## β-Ga2O3 (space group C2/m), Na on Ga's site, octahedral Ga site, charge -2
DFT (r2SCAN) results
minimum principal value of the onsite force-constant tensor Φii of the sodium atom: 5.9 eV/Å²
on-site IFC of Na (intermediate axis): 9.3 eV/Å²
on-site IFC of Na (stiffest axis): 10.2 eV/Å²

## alpha-aluminum(III) oxide, Na in an interstitial position (Na_{i}), defect charge of +1
hybrid DFT (HSE06) results
minimum principal value of the onsite force-constant tensor Φii of the sodium atom: 16.5 eV/Å²
on-site IFC of Na (intermediate axis): 16.5 eV/Å²
on-site IFC of Na (stiffest axis): 29.5 eV/Å²